First-principles data

* La2CrVO6 [P2_1/c]: r2SCAN+U mass density 6.61 g cm⁻³, decomposition energy (negative if stable) 0 meV/atom
* CsTaB2O6 [Amm2]: HSE06 theoretical E_gap 4.83 eV
* K4Zn3Sb3 [R3m]: r2SCAN+rVV10 theoretical E_gap 0.00 eV
* Ca2LaBiO6 [P2_1]: PBE V/N 14.8 Å3/atom